1. LaPdP (space group P6₃/mmc, no. 194): r2SCAN D_calc 7.24 g/cm^3, ΔE vs. competing phases -84 meV/atom, cohesive energy Ec 5.25 eV atom⁻¹, electronic density of states at the Fermi level N(EF) 0.16 per eV per atom